Computed values

balanced reaction Mo(PF$_3$)$_6$(g) + 9 CH$_3$OH(g) ⟶ Mo(s) + 18 HF(g) + 6 PH$_3$(g) + 9 CO(g) / r2SCAN+rVV10//rev-vdW-DF2 (remark: this method missed its lab check, putting depositions too far uphill) / reaction energy without zero-point or thermal corrections 28.87 eV / reaction free energy at 200 °C with each gas at 1 bar 9.88 eV / reaction free energy at 300 °C with each gas at 1 bar 6.52 eV / reaction free energy at 400 °C with each gas at 1 bar 3.16 eV
RuF₅(g) + 5/2 CH₃CH(CH₃)OH(g) → Ru(s) + 5/2 CH₃C(CH₃)O(g) + 5 HF(g) / optB88-vdW//rev-vdW-DF2 (remark: this method missed its lab check, putting depositions too far uphill) / reaction energy without zero-point or thermal corrections -2.29 eV / reaction free energy at 200 °C with each gas at 1 bar -5.31 eV / reaction free energy at 300 °C with each gas at 1 bar -5.88 eV / reaction free energy at 400 °C with each gas at 1 bar -6.45 eV
reaction Rh(cod)Cp(g) + 1/2 CH3CH(CH3)OH(g) → Rh(s) + cod(g) + CpH(g) + 1/2 CH3C(CH3)O(g), cod: 1,5-cyclooctadiene / r2SCAN+rVV10//rev-vdW-DF2 (remark: this method missed its lab check, putting depositions too far uphill) / reaction energy without zero-point or thermal corrections 0.79 eV / reaction free energy at 200 °C with each gas at 1 bar -0.24 eV / reaction free energy at 300 °C with each gas at 1 bar -0.44 eV / reaction free energy at 400 °C with each gas at 1 bar -0.63 eV